Q: What does DFT (PBEsol) give for Ag₃Pt₃La₂ (space group Amm2)?
A: The ΔEf is -0.51 eV/atom.

Task: estimate the DFT (PBEsol) result for Cu₅Co₄ (space group I4/mmm).
Answer: density of electronic states g(E) within roughly 0.2 eV on either side of the Fermi level 0.983 states/eV per atom, spin polarization P close to the Fermi level -65.84 % and max. atomic spin moment ms 1.486 Bohr magnetons

Q: What does CHGNet 0.3.0 (machine-learned potential) give for Cu2NiSn (space group P4/mmm) (-3% uniaxial strain along [110]) (remark: without LO-TO splitting)?
A: The top zone-centre optical mode is 194 cm-1.

Q: What does HSE06+D3 give for carbon tetrafluoride (space group Cmc2₁) (at a pressure of 3 GPa)?
A: The calculated band gap is 12.34 eV.

Q: What does DFT (PBEsol) give for Co₅Te₈ (space group C2/m)?
A: The average Co-site bond length (first coordination sphere) is 2.693 Å.

Q: What does optB88-vdW give for Cu₃AuMg₂ (space group R-3m)?
A: The ΔEf is -0.25 eV/atom.

Task: estimate the DFT (r2SCAN) result for MgFe₂MnN (space group P4/mmm) (+2% (001) biaxial strain, out-of-plane dimension fixed) (remark: doubtful: it relaxed to a cell whose proportions differ from the given one's by over 8%).
Answer: net spin moment 1.64 μB per atom

Q: What does MS2 give for SnFeBiSrO₆ (space group R3) (remark: not the ground state)?
A: The max. atomic spin moment ms is 0.986 Bohr magnetons.